Computed values

Calculations on NbPt₂ [P6/mmm] (at 12 GPa) with vdW-DF-cx yield a computed energy gap of 0.0 eV. With r2SCAN+rVV10, we obtain for Hg5Se2Te3 [R3m] (remark: doubtful: it includes the strain energy of another functional's geometry) a ΔHf of -0.2 eV/atom. With BEEF-vdW, we obtain for ordered GaTe₀.₅Se₀.₅ [R3̄m] a lowest zone-center optical phonon frequency (negative if imaginary) of 49.68 1/cm. With optB88-vdW, we obtain for NbWMo₄ [Cmm2] a N(E) within ~0.2 eV of EF of 0.530 states/eV per atom. With MS-B86bl, we obtain for Al₇As₂Sb₅ [R3m] an electron band mass of 0.14 m_0. Calculations on ZrPtIn₅ [P4/mmm] with GGA-PBEsol yield a N(E) within ~0.2 eV of EF of 0.448 states/eV per atom, an arithmetic mean of the Voigt and Reuss shear moduli of 25.65 GPa, a Hill-averaged Young's modulus of 70.42 GPa, an elastic modulus C11 of 132.8 GPa, an elastic modulus C12 of 62.56 GPa and an elastic modulus C13 of 78.45 GPa. With rVV10, we obtain for AuPS2 [Pm] a ΔHf of -0.2 eV/atom. Calculations on CoPt₂Cu [Pmmm] with GGA-PBEsol yield a magnetic moment of 0.7 Bohr magnetons per atom.